| Compound | Space group | System | Functional | Computed VBM–CBM gap [eV] |
|---|---|---|---|---|
| HgPbF6 | R-3 | on the lattice of HgSnF6 | DD-r2SCANH | 4.98 |